Simulation summary

Within r²SCAN, Sr$_4$ZrSn$_3$O$_{12}$ (Pmmm) (under 2 GPa pressure) is found to have a lattice parameter a of 4.082 Å, a b lattice parameter of 5.752 Å, a c lattice constant of 11.51 Å, a density of 6.085 g/cm^3, a mean nearest-neighbor separation of 2.192 Å and an average distance from the Sn site to its 6 nearest neighbors of 2.030 Å.
Within GGA-PBEsol, Pd2PtCo3O6 (C2/m) (+1.5% biaxial strain in the (010) plane) is found to have a lattice parameter a of 12.06 Å, a b lattice parameter of 2.772 Å, a c lattice constant of 8.908 Å, a density of 9.184 g/cm^3, a mean nearest-neighbor separation of 1.920 Å and a minimum first-shell coordination distance d$_{min}$ of Co of 1.886 Å.